Computed values

Formula & Case & Functional & Remark & Arrhenius activation energy of desorption of the gaseous product (250 °C) [eV] & Log10 of the rate constant of desorption of the gaseous product in s⁻¹ (250 °C) \\
\hline
amorphous HfO₂ with 6.7 OH/nm² & reaction OH* + HexSH → C6H13S* + H2O (HexSH = hexanethiol), 1.19 nm² supercell, gas pressure 10 Pa & transition-state theory on rev-vdW-DF2//r²SCAN+rVV10 & not checked against measurements; one patch of a glass that a learned potential made & 0.62 & 10.4 \\
amorphous SiO₂ with 4.1 OH/nm² & reaction C3H9OSi* + H* → C3H10OSi at a full inhibitor layer of hexamethyldisilazane (bound by SiMe3(NHSiMe3) + H* → SiC3H9* + SiC3H11N; 2.8 per nm²), simulation cell cross-section 1.45 nm² & transition-state theory on ωB97M-V//r²SCAN+rVV10 & r2SCAN+rVV10 missed its lab check on layers' densities and losses; one patch of a glass that a learned potential made; the slab has a lower form; with estimated vibrations & 0.61 & 11.5 \\